Within r²SCAN+rVV10, C4H4Br2CuN8O6 (P2_1/c, no. 14) is found to have an electron DOS mass m_de of 12 m_e, a CB effective density of states at 300 K of 1.1e+21 cm⁻³, an energy separation to the next conduction band of the same spin of 0.00 eV, an energy of the opposite-spin conduction band minimum above the CBM of 0.09 eV, a hole effective mass of 12 m_e and a valence band DOS mass of 5.8 m_e. Within r²SCAN with spin–orbit coupling, K2AuAsS4 (P2_1/m, no. 11) is found to have a r2SCAN E_g w/ SOC of 1.04 eV. Within r²SCAN, Y10RuGa3 (P6_3/mmc, no. 194) is found to have an EFG tensor eigenvalue V_zz for Ru of 9.67 ×10²¹ V/m², an EFG asymmetry (Ru) of 0.00, an unsigned quadrupole coupling constant (QCC) of Ru of 108 MHz, a highest NQR transition frequency for Ru of 32.3 MHz, an EFG tensor eigenvalue V_zz for Ga of -4.04 ×10²¹ V/m² and an EFG asymmetry (Ga) of 0.80. Within r²SCAN, TiWIr6 (P-6m2) is found to have an interband contribution to ε_2 at 3 eV of 38 and an interband contribution to ε_2 at 5 eV of 13. Within HSE06, Pb3MgTa2O9 (P-3m1, no. 164) is found to have a calculated minimum direct band gap of 3.74 eV, a calculated E_g^SOC of 3.35 eV and a calculated minimum vertical band gap in the presence of SOC of 3.35 eV. Within r²SCAN+rVV10, C6H8ClNO (P2_1/c, no. 14) is found to have a per-atom electron population of the occupied N(2p) states of 3.5, a mean energy of the filled nitrogen 2p states measured from the valence band edge of -6.63 eV, a per-atom electron population of the occupied Cl(3p) states of 5.7 and a mean energy of the filled chlorine 3p states measured from the valence band edge of -0.23 eV. Within r²SCAN, CaLa2Ni4Ga2 (C2/m, no. 12) is found to have an E_f of -0.45 eV/atom. Fr3LiIrO4 (C2/c, no. 15) was studied in r²SCAN, where its absolute local spin moment on Ir including SOC equals 1.13 μ_B and its absolute local spin moment on O including SOC equals 0.26 μ_B.